DFT results

Crystal & Space group & Case & Method & Remark & Result \\
\hline
Sc3GaN4 & C2/m & (010) surface, 7.8 Å slab & rev-vdW-DF2 & - & ionisation energy 3.88 eV \\
Sc3HfZr2Ir6 & Cmmm & - & DFT-HSE06 & - & calculated bandgap energy 0.00 eV \\
PtNi2Ag3O6 & C2/m & neutral point defect V_{O} (site 1 of 2), 36 atoms per supercell & DFT-r2SCAN & - & mean outward relaxation of the nearest neighbours around the defect -0.132 Å; largest host-atom relaxation distance 0.335 Å \\
Ti4InBiN2 & P-6m2 & neutral point defect Bi_{Ti} (site 2 of 2), 32 atoms per supercell & DFT-HSE06 & - & density of states N(E) averaged over approximately EF ± 0.4 eV 0.477 states/eV per atom \\
Ga4Al3Sb7 & R3 & point defect Cd_{Ga} (site 2 of 2), 1 of 8 replaced & rev-vdW-DF2 & - & calculated width of the largest electronic gap close to EF 0.459 eV; calculated gap between the highest occupied and lowest unoccupied levels 0.000 eV \\
NbRhAu & I4mm & (110) surface, 11.9 Å slab & DFT-PBEsol & - & E_surf 1.74 J/m² \\
ZrSiO4 & I41/amd & Ru substituting for Si, 1 in 8 & DFT (LDA) & - & total magnetic moment per cell 2 Bohr magnetons; largest local magnetic moment (spin contribution) 0.863 Bohr magnetons \\
AgInSeTe & Cc & (010) surface, 4.4 Å slab & sX-LDA & - & calculated Eg^dir 2.265 eV \\
L12 CoPt3 & - & point defect Mn_{Co}, 1 of 8 replaced & DFT-PBEsol & - & density of states N(E) averaged over approximately EF ± 0.4 eV 1.279 states/eV per atom; spin polarisation near the Fermi level -41.21 %; total magnetic moment per cell 23.3 Bohr magnetons; largest local magnetic moment (spin contribution) 3.662 Bohr magnetons \\
Ti4Fe5Ga & P4/mmm & (101) surface, 5.7 Å slab & r2SCAN+rVV10 & doubtful & density of states N(E) averaged over approximately EF ± 0.2 eV 0.570 states/eV per atom; spin polarisation near the Fermi level -14.68 %; largest local magnetic moment (spin contribution) 3.004 Bohr magnetons \\
Ag3Cu4 & P1 & neutral Cu vacancy (next to 5 Ag and 7 Cu), 35-atom cell & DFT-r2SCAN & - & mean outward relaxation of the nearest neighbours around the defect -0.022 Å; largest host-atom relaxation distance 0.141 Å \\
PdNi2S4 & I41/amd & neutral point defect V_{Ni}, vs. pure elements, 28 atoms/cell & N12 & doubtful: it includes the strain energy of another functional's geometry & energy of formation 2.77 eV \\